First-principles data

compound	symmetry	system	theory	remark	net spin moment of the cell [μB]	largest spin moment on one atom [μB]
Sr2TlAsI2	P-6m2	neutral As-on-Tl antisite, under +0.75% of biaxial strain in the (0001) plane (on the ordered crystal's own axes), 24-atom cell	DFT (PBE)	doubtful: the moment doesn't fit the electron count, so bands are partly filled on this k-mesh	2.223	0.923
PtS2 (platinum sulfide)	P-3m1	phosphorus dopant on a sulfur site, (0001)-oriented, in-plane biaxial strain of -0.8%, 1 of 18 sites doped	PBE+D3(BJ)	doubtful	0.443	0.065
LiTaO3 (lithium tantalum oxide)	Cmcm	neutral missing lithium atom, 30-atom simulation cell	r2SCAN+rVV10	-	1	0.187
V2CoNiSi2 (vanadium cobalt nickel silicide)	P-4m2	tantalum dopant on a vanadium site, 1 out of 8	DFT (PBE)	-	3.099	0.530
ordered AgIn0.5Ga0.5Te2	I-4	tin dopant on a gallium site, 1 out of 5	DFT (PBEsol)	doubtful	0.244	0.029
chalcopyrite MgSnAs2	I-42d	neutral As vacancy, 32-atom cell	DFT (PBEsol)	doubtful: the moment doesn't fit the electron count, so bands are partly filled on this k-mesh	0.749	0.086
ordered AlP0.2As0.8	R3m	neutral missing phosphorus atom, 40-atom simulation cell	DFT (PBEsol)	doubtful: the moment doesn't fit the electron count, so bands are partly filled on this k-mesh	0.778	0.049
Zn5S4Se	I-4	neutral Zn vacancy (next to 3 S and 1 Se), 30-atom cell	LAK	doubtful: the moment doesn't fit the electron count, so bands are partly filled on this k-mesh	1.77	0.380
chalcopyrite AgAlSe2	I-42d	Hg substituting for Al, 1 in 8	DFT (PBE)	doubtful	0.417	0.029
Ni2TiO4	Fd-3m	Al substituting for Ti, 12.5% Al	mBJ	-	31	1.736
Be3ZnO4	I-42m	Li substituting for Be (site 1 of 2), under +0.5% of biaxial strain in the (001) plane, 1 in 15	DFT (PBE)	-	0.998	0.142
Sr3Sc2Cu2O5S2	I4/mmm	neutral missing strontium atom (12-fold site), 28-atom simulation cell	RPBE	doubtful	0.367	0.039